First-principles data

* BiSbS3 (R3m), sheet, 1 layer: HSE06@PBE (remark: doubtful) valence band maximum below the vacuum level 6.39 eV
* HfSi3O8 (Immm): r²SCAN mean interatomic distance between hafnium and its 6 nearest neighbouring atoms 2.010 Å
* rhombohedral GeBiSbTe4 (R3m): optB88-vdW elastic constant C44 23.11 GPa, ν (Hill average) 0.245
* monoclinic Al4AsPBi2 (Pm): LDA V/N 25.6 Å3/atom
* trigonal TaNbN2 (P321): PBEsol lattice parameter a 5.189 Å, c lattice constant 5.782 Å, density 11.15 g/cc, mean nearest-neighbour (NN) spacing 2.075 Å, mean interatomic distance between niobium and its 3 nearest neighbouring atoms 2.114 Å
* orthorhombic BeBr2 (Ibam), neutral Br monovacancy, Be-rich limit, 30-atom supercell: PBE+D3(BJ) energy of formation 2.17 eV
* Sb2Ge3O9, substitutional Al impurity at the Ge site in a sheet, on 1 of 6 sublattice sites: r²SCAN net μ_spin per cell 1 Bohr magnetons, largest single-site spin moment (m_max) 0.242 Bohr magnetons
* tetragonal Mg2GeO4 (I-42d): PBEsol bulk modulus B 73 GPa; vs expt.: Mg2GeO4 (phase not stated): bulk modulus = 179 GPa